When InRhSn (010) (Fmmm) is calculated with RPBE, the RPBE molecular adsorption energy of O$_2$ is -0.83 eV and the RPBE dissociative adsorption energy of O$_2$ (adjacent fragments) is -3.47 eV.